Simulation summary

Formula & Method & Remark & Result \\
\hline
a single Al adatom at a close-packed step of Ni(100) & transition-state theory on r2SCAN+rVV10 with RPBE's prefactor & this method missed its lab check on barriers & per-path rate constant for adatom hopping on the terrace at 25 °C 11 s⁻¹; per-path rate constant for adatom hopping on the terrace at 100 °C 2600 s⁻¹; per-path rate constant for adatom hopping on the terrace at 250 °C 1.3e+06 s⁻¹; per-path rate constant for adatom hopping on the terrace at 400 °C 4.2e+07 s⁻¹ \\
a single Nb adatom at an A step (with a square microfacet) of Ru(0001) & transition-state theory on PBEsol & the same calculation in r2SCAN+rVV10 missed its lab check on barriers & per-path rate constant for adatom hopping on the terrace at 25 °C 27000 s⁻¹; per-path rate constant for adatom hopping on the terrace at 100 °C 1.1e+06 s⁻¹; per-path rate constant for adatom hopping on the terrace at 250 °C 7.5e+07 s⁻¹; per-path rate constant for adatom hopping on the terrace at 400 °C 7.8e+08 s⁻¹ \\
adsorbed Zr monomer at a type-B step (triangular microfacet) on Ti(0001) & transition-state theory on PBEsol & the same calculation in r2SCAN+rVV10 missed its lab check on barriers; only a scale, as the barrier is under 3 kT & per-path rate constant for adatom hopping on the terrace at 25 °C 5.3e+10 s⁻¹; per-path rate constant for adatom hopping on the terrace at 100 °C 9.7e+10 s⁻¹; per-path rate constant for adatom hopping on the terrace at 250 °C 1.9e+11 s⁻¹; per-path rate constant for adatom hopping on the terrace at 400 °C 2.8e+11 s⁻¹ \\
isolated Hf adatom at the A-type step (square microfacet) of Cu(111) & transition-state theory on r2SCAN+rVV10 & this method missed its lab check on barriers; the adatom is metastable, as it's lower once it enters or rearranges the surface; only a scale, as the barrier is under 3 kT & per-path rate constant for adatom hopping on the terrace at 25 °C 1.5e+11 s⁻¹; per-path rate constant for adatom hopping on the terrace at 100 °C 2.3e+11 s⁻¹; per-path rate constant for adatom hopping on the terrace at 250 °C 3.9e+11 s⁻¹; per-path rate constant for adatom hopping on the terrace at 400 °C 5.2e+11 s⁻¹ \\
isolated Nb adatom at the A-type step (square microfacet) of Os(0001) & transition-state theory on RPBE with r2SCAN+rVV10's prefactor & the same calculation in r2SCAN+rVV10 missed its lab check on barriers & per-path rate constant for adatom hopping on the terrace at 25 °C 4100 s⁻¹; per-path rate constant for adatom hopping on the terrace at 100 °C 250000 s⁻¹; per-path rate constant for adatom hopping on the terrace at 250 °C 2.6e+07 s⁻¹; per-path rate constant for adatom hopping on the terrace at 400 °C 3.5e+08 s⁻¹ \\
single Zn adatom at a close-packed step of Ta(110) & transition-state theory on RPBE with PBEsol's prefactor & the same calculation in r2SCAN+rVV10 missed its lab check on barriers; only a scale, as the barrier is under 3 kT & per-path rate constant for adatom hopping on the terrace at 400 °C 1.1e+11 s⁻¹ \\
one adsorbed Al atom at an A-type step (square microfacet) of Al(111) with an alternating Al–Mg step edge & transition-state theory on RPBE with r2SCAN+rVV10's prefactor & the same calculation in r2SCAN+rVV10 missed its lab check on barriers; the adatom is metastable, as it's lower once it enters or rearranges the surface; the added element's arrangement is assumed & per-path rate constant for adatom hopping on the terrace at 25 °C 1.1e+11 s⁻¹ \\
single Ir adatom at a B-type step on Ir(111) with Ta in every other edge site & transition-state theory on r2SCAN+rVV10 & this method missed its lab check on barriers; the added element's arrangement is assumed & per-path rate constant for adatom hopping on the terrace at 25 °C 67000 s⁻¹; per-path rate constant for adatom hopping on the terrace at 100 °C 2.2e+06 s⁻¹ \\
single Co adatom at a close-packed step of Nb(110) & transition-state theory on RPBE with PBEsol's prefactor & the same calculation in r2SCAN+rVV10 missed its lab check on barriers; functionals disagree on its spin; the slab's magnetism may be an artefact & per-path rate constant for adatom hopping on the terrace at 25 °C 1.9e+06 s⁻¹; per-path rate constant for adatom hopping on the terrace at 100 °C 3.1e+07 s⁻¹; per-path rate constant for adatom hopping on the terrace at 250 °C 7.5e+08 s⁻¹; per-path rate constant for adatom hopping on the terrace at 400 °C 4.4e+09 s⁻¹ \\
isolated Au adatom at the A-type step (square microfacet) of Re(0001) & transition-state theory on RPBE with r2SCAN+rVV10's prefactor & the same calculation in r2SCAN+rVV10 missed its lab check on barriers & per-path rate constant for adatom hopping on the terrace at 25 °C 2.5e+09 s⁻¹; per-path rate constant for adatom hopping on the terrace at 100 °C 9e+09 s⁻¹; per-path rate constant for adatom hopping on the terrace at 250 °C 3.8e+10 s⁻¹ \\
a single Bi adatom at an A step (with a square microfacet) of Rh(111) & transition-state theory on RPBE with PBEsol's prefactor & the same calculation in r2SCAN+rVV10 missed its lab check on barriers; only a scale, as the barrier is under 3 kT & per-path rate constant for adatom hopping on the terrace at 400 °C 7.5e+10 s⁻¹ \\
a single Mg adatom at a B step (with a triangular microfacet) of Au(111) & transition-state theory on r2SCAN+rVV10 & this method missed its lab check on barriers & per-path rate constant for adatom hopping on the terrace at 25 °C 3.5e+10 s⁻¹; per-path rate constant for adatom hopping on the terrace at 100 °C 7.8e+10 s⁻¹ \\